Simulation summary

1. CdTa3S6 in #182: r²SCAN modulus of rigidity (G) 37 GPa, Young's modulus 94 GPa